1. Sr2NiTeO6 [I4/m], neutral H in an interstitial position, pure-element reservoirs, 30-atom supercell: PBE E_form 0.2 eV
2. α-cristobalite SiO2 [P4_12_12], (001) face, 6.8 Å slab: HSE06@PBE calculated VBM–CBM gap 5.6 eV [expt.: bulk SiO2 (phase not stated): band gap = 9.0 eV (indirect)]
3. YTh3 [Pm-3m], Hf dopant on a Th site, 1-in-24 replacement: r2SCAN+D3(BJ) density of states within about 0.4 eV of the Fermi energy 1.452 states/eV per atom
4. δ′-NbN [P63/mmc], Zr substituting for Nb, 1 in 18: PBE substitution energy E_sub -1.0 eV
5. Zn2SnGeO6 [R3]: SevenNet-l3i5 (machine-learned potential) bulk modulus B0 141 GPa
6. rock-salt TaC, (110) face, 9.4 Å slab: PBEsol surface energy γ 3.6 J/m² [expt.: TaC (phase not stated): mean surface energy = 1.29 J/m² (1373 K)]
7. CoPt2Al2 [Imm2]: PBE calculated VBM–CBM gap 0.0 eV
8. AuIn2Sn2 [Fmm2]: PET-OMAD-S (machine-learned potential) (remark: doubtful) atomic volume 24 Å³ per atom
9. AlGa5As6 [P31m]: PBEsol isotropic shear modulus μ (Hill approximation) 40.44 GPa, E_Hill 102.0 GPa, mixing energy relative to GaAs and AlAs in the P63mc structure 1.602 meV per atom
10. Sn3SeTe2 [C2/m]: LDA atomic volume 29 Å³ per atom
11. chalcopyrite CuInS2 [I-42d], (110) surface, 5.9 Å film: PBE surface energy γ 0.4 J/m²
12. D024 TiNi3: PBEsol density of states within about 0.4 eV of the Fermi energy 0.319 states/eV per atom
13. Sc6Se3TeS5, two-dimensional structure: HSE03 (remark: doubtful) E_vac − E_VBM 6.6 eV
14. rhombohedral LiNbO3 [R3c], (11-20) face, 7.7 Å slab: HSE06@PBE E_vac − E_CBM 3.6 eV [expt.: LiNbO3 (R3c): electron affinity = 1.5 eV]
15. wurtzite GaSb [P6_3mc], (10-10) face, 11.2 Å slab: r2SCAN E_vac − E_VBM 4.7 eV [expt.: GaSb (F-43m): ionisation energy = 4.91 eV]
16. SnGeSeTe [R3m]: PET-MAD-S 1.6 (machine-learned potential) (remark: doubtful: it relaxed to a cell whose proportions differ from the given one's by over 8%) bulk modulus B0 26 GPa